DFT results

Calculations on bis(cyclopentadienyl)ruthenium adsorbed on a bare Ru(0001) slab (0.99 intact molecules per nm²) with rev-vdW-DF2 (remark: partly dissociated, with a bond stretched by over 18%; at best metastable, as a reacted form is lower in r2SCAN+rVV10) yield a minimum Ru–Ru bond length, adsorbate to surface of 2.71 Å.